DFT results

orthorhombic Lu2NiO5 [Cmcm, orthorhombic] by r2SCAN+U -> E_f -2.62 eV per atom
Zn3InGaN4 [Pca21] by r2SCAN -> E_f -0.15 eV per atom
monoclinic FeSb3O6 [P2_1/c, monoclinic] by r2SCAN+U+rVV10 -> E_f -1.53 eV per atom
VNi9In2 [P4/mmm] by r2SCAN -> E_f -0.07 eV per atom
hexagonal NaPb3PmO5 [P-6, hexagonal] by r2SCAN -> E_f -1.72 eV per atom
Sr8ScHfV6O24 [Pm-3m] by r2SCAN -> E_f -3.15 eV per atom
monoclinic Mo7C2 [P2_1/c, monoclinic] by r2SCAN -> E_f -0.04 eV per atom
orthorhombic Li3FeO4 [Pmn2_1, orthorhombic] by r2SCAN+U -> E_f -1.69 eV per atom